With HSE06, we obtain for substitutional NO on the Se site in freestanding single-layer 1T-PtSe2 (remark: such values missed their lab check) a charge-state transition level (+1/0) referenced to the VBM of 0.20 eV, a charge-state transition level (+1/0) under the CBM of 1.78 eV and a Fermi-level position of the +1/0 charge-state transition, with the vacuum level as zero of -5.93 eV.
Calculations on the Cl(C)–C(Si) complex in 4H-carborundum [P6_3mc] (on the hexagonal site of C and the quasi-cubic site of Si, net spin 1 μB at charge 0 and 0 μB at charge -1) with HISS (remark: the same atoms are lower as another defect; depends on the cell's size; this method missed its lab check) yield a charge-state transition level (0/-1) referenced to the VBM of 3.32 eV and a charge-state transition level (0/-1) under the CBM of 0.36 eV.